| Formula | Space group | Functional | Density [g/cm³] | Energy above competing phases [meV/atom] | Cohesive energy [eV/atom] | States at Fermi level [per eV per atom] |
|---|---|---|---|---|---|---|
| hexagonal Y2OsBI | P-6m2 | GGA-PBE | 7.47 | 89 | 5.51 | 0.58 |